| Formula | Space group | Theory | Shear modulus μ [GPa] | Modulus of elasticity in tension [GPa] | ν | Crystallographic density D_x [g cm⁻³] | Bulk modulus B [GPa] | Elastic anisotropy index Aᵁ | experimental value |
|---|---|---|---|---|---|---|---|---|---|
| CsCeCdSe3 | Cmcm | r²SCAN+rVV10 | 15.3 | 37.9 | 0.24 | 5.24 | 23.0 | 1.4 | density 5.233 g/cm³ (orthorhombic, 153 K, calculated from X-ray cell) |
| tetragonal In2Ga9Al | P4/mmm, No. 123 | r²SCAN | 11.8 | 32.9 | 0.40 | 6.27 | 51.5 | 2.5 | - |
| Cu3PSe3S | Cm | r²SCAN | 31.6 | 83.3 | 0.32 | 5.21 | 75.9 | 0.83 | - |
| cubic Y6Al2N | Fm-3m, No. 225 | r²SCAN | 44.7 | 109 | 0.22 | 4.50 | 64.0 | 0.14 | - |
| clinopyroxene CaFeGe2O6 | - | r²SCAN+U | 41.9 | 111 | 0.33 | 4.60 | 106 | 0.81 | - |
| hexagonal CaAuGa | P-6m2, No. 187 | r²SCAN | 31.7 | 81.4 | 0.28 | 7.78 | 54.5 | 0.78 | - |
| orthorhombic La6Zn5Ga | Cmmm, No. 65 | r²SCAN | 26.5 | 67.6 | 0.27 | 6.41 | 49.6 | 0.72 | - |
| C3H4BN2Cl3 | P-1 | r²SCAN+rVV10 | 7.4 | 18.9 | 0.28 | 1.81 | 13.5 | 2.6 | - |
| ScCoIn | Pnma | r²SCAN | 45.6 | 117 | 0.28 | 6.63 | 87.6 | 1.2 | - |
| orthorhombic SrAg2In5 | Immm, No. 71 | r²SCAN | 22.4 | 58.8 | 0.31 | 7.24 | 51.1 | 0.14 | - |
| orthorhombic Rh5PtIn6 | Cmmm, No. 65 | r²SCAN | 63.2 | 169 | 0.33 | 11.6 | 170 | 0.79 | - |
| monoclinic Ca2AuP2 | C2/m, No. 12 | r²SCAN | 29.1 | 76.2 | 0.31 | 5.16 | 64.2 | 3.1 | - |